Crystal; Case; Functional; Remark; Result
thermal ALD MoSi2 (substrate: hexagonal MoSi2(10-11), termination: Si, pulse order: MoO2Cl2, SiH3CH3); doses: 10 Pa for 2 s then 100 Pa for 10 s, with 5 s purges; a mean-field microkinetic model on RPBE//rev-vdW-DF2 (worse than guessing on published processes); "this model missed its lab check; some by-products' volatility is assumed; saturation is unsure, as dense layers rebuild the surface; no growth of MoSi2, with solid SiO2 favoured; that may be false, as this functional puts deposition too far uphill"; "net GPC (Mo, 400 °C) 0.00 atoms/nm²; net GPC (Si, 400 °C) 0.00 atoms/nm²"
Cp2MoH2/purge/NH3/purge sequence for thermal ALD of Mo on Mo(111); doses: 10 Pa for 2 s then 100 Pa for 10 s, with 5 s purges; a mean-field microkinetic model on rev-vdW-DF2 (worse than guessing on published processes); "this model missed its lab check; the precursor already loosens a ligand as it lands; the model has no sink for the precursor's carbon, so any that stays limits growth; saturation is unsure, as dense layers rebuild the surface; no growth of Mo, with solid C favoured; that may be false, as this functional puts deposition too far uphill"; "net GPC (Mo, 100 °C) 0.00 atoms/nm²; net GPC (Mo, 200 °C) 0.00 atoms/nm²"
Mo5Si3 thermal ALD with alternating Mo(CO)6 and Si2H6 pulses, Mo(CO)6 first, on Si-terminated Mo5Si3(110); doses: 10 Pa for 2 s then 100 Pa for 10 s, with 5 s purges; a mean-field microkinetic model on optB88-vdW//rev-vdW-DF2 (worse than guessing on published processes); "this model missed its lab check; growth from the precursor alone may be false; the model has no sink for the precursor's carbon, so any that stays limits growth; no growth of Mo5Si3, with solid SiC favoured; that may be false, as this functional puts deposition too far uphill"; "net GPC (Mo, 100 °C) 0.00 atoms/nm²; net GPC (Si, 100 °C) 0.00 atoms/nm²; net GPC (Mo, 200 °C) 0.0083 atoms/nm²; net GPC (Si, 200 °C) 0.017 atoms/nm²"
thermal ALD process for Mo2N with a MoOCl4 dose, then a N2H4 dose, on Mo/N-terminated β-Mo2N(001); doses: 10 Pa for 2 s then 100 Pa for 10 s, with 5 s purges; a mean-field microkinetic model on RPBE//rev-vdW-DF2 (worse than guessing on published processes); "this model missed its lab check; the model lacks some of a nitride's states, so a lack of growth may be false; saturation is unsure, as dense layers rebuild the surface; no growth of Mo2N; that may be false, as this functional puts deposition too far uphill"; "net GPC (Mo, 300 °C) 0.00 atoms/nm²; net GPC (N, 300 °C) 0.00 atoms/nm²; net GPC (Mo, 400 °C) 0.00 atoms/nm²; net GPC (N, 400 °C) 0.00 atoms/nm²"